Calculated properties

Compound	Space group	System	experiment	Theory	Remark	Net moment [μB/atom]
HfZrVTe6	Cm, #8	-	-	PBE+D3(BJ)	-	0.2
Ni2MnGa	I4/mmm	(100) surface, 3.7 Å film	-	DFT-PBEsol	-	1.1
PtNi6	C2/m	(100) surface, 10.0 Å film	-	DFT-PBEsol	-	0.6
FeSb (iron monoantimonide)	P6_3/mmc, #194	(10-10) face, 6.8 Å film	-	DFT-PBE	-	1.0
LaMnSi	P4/nmm, #129	-	saturation moment per atom 0.08 μB (PbFCl type)	DFT-PBE	-	0.6
MnSiSb2(11-20) slab	P3m1, #156	4.0 Å film	-	DFT (LDA)	-	1.2
VSnS4	C2/m, #12	-	-	r²SCAN+D3(BJ)	-	0.2
VPBr	P3m1, #156	freestanding sheet, 2 layers	-	PBE+D3(BJ)	-	0.3
KCrSbAsS7	P1	-	-	DFT-PBEsol	-	0.3
L10 NiPd	P4/mmm, #123	-	-	DFT (LDA)	-	0.5
L10 FeNi(110) slab	-	7.0 Å film	-	DFT-PBEsol	-	1.7
Ni2GeO4	Fd-3m	-	-	PBE+U	doubtful	0.6
Na2MnCl4(010) slab	Pbam, #55	5.9 Å film	-	BLYP	-	0.7
MnP-type chromium monophosphide(100) slab	-	10.7 Å film	-	DFT (LDA)	doubtful	0.0
HfVO4	Pc	(010) surface, 9.9 Å film	-	PW91	-	0.2
CrTaO4 (chromium tantalate)	I4_1md, #109	-	-	r²SCAN+rVV10	-	0.5